According to HSEsol, cesium silver gold fluoride (Cs₂AgAuF₆) in I4/mmm has an electron effective mass of 1.70 m0.

At the r2SCAN level, barium gallium aluminum telluride (BaGaAlTe₄) in P4/nbm shows an electron effective mass of 0.29 m0.

At the vdW-DF-cx level, La4SOSe4 in Amm2 shows an electron effective mass of 0.54 m0.

At the PBEsol level, AgAlSiTe₃Se in P1 shows an electron effective mass of 0.46 m0.